Calculated properties

WMo<sub>2</sub>AlN<sub>4</sub> (P3m1) / hybrid DFT (HSE06) / DOS within ~0.4 eV of E<sub>F</sub> 0.432 states/eV per atom
Y<sub>2</sub>Ir<sub>4</sub>GeSi<sub>3</sub> (P-4m2), neutral native silicon interstitial, calculated in a cell of 30 atoms / DFT (PBEsol) / DOS within ~0.4 eV of E<sub>F</sub> 0.400 states/eV per atom